Calculated properties

Y4SbSe3 (space group I4/mmm), wavelength: 633, thickness: 10
functional: DFT (PBEsol)
a*: -2
CIELAB yellow-blue coordinate b*: -14
chroma √(a*² + b*²): 14
solar absorptance of a flat surface: 48 %
T_vis (daylight, 10 nm thick film): 67 %
hyperbolic bandwidth: 0.00 eV

W7Cr (space group R-3m)
functional: the Boltzmann equation for a metal (r2SCAN, scaled by Ziman's formula, with PBEsol's spin-orbit correction)
Ziman resistivity ρ_e-ph at T = 77 K (r²SCAN plus SOC correction, if any): 1.04 uOhm cm

freieslebenite (AgPbSbS3)
functional: HSE06 hybrid DFT
calculated E_g^dir: 1.93 eV
calculated band-gap energy (incl. SOC): 1.62 eV
measured: band gap 1.5 eV (freieslebenite)

BiReO4(110) surface (space group Cmcm)
functional: r2SCAN meta-GGA
work function Φ: 3.68 eV